{"formula": "lone Fe ad-atom on Pt(111)", "xc": "RPBE", "remark": "the same calculation in r2SCAN+rVV10 missed its lab check on metal adatoms", "adsorption energy referenced to the isolated gas-phase atom (negative if bound) [eV]": -3.896}
{"formula": "atomic oxygen incorporated interstitially just below the Sc-terminated (010) facet of ScSi", "case": "axes c < a < b, the most weakly bound atom of an adsorbed layer of 5.2 O atoms/nm² (3 per cell), with the others left on the surface, most stable site 2.15 to 4.3 Å deep", "xc": "rev-vdW-DF2", "remark": "metastable, as a structure with a displaced host atom lies lower", "largest O-induced displacement of a host atom (all O atoms in the cell combined) [Å]": 0.27, "energy cost of the host-lattice distortion caused by all O atoms in the cell together [eV]": 0.91}